Computed values

1. hydrogen bromide in Fm-3m, #225, under an applied pressure of 1.5 GPa: HSE12 calculated electronic band gap 0.00 eV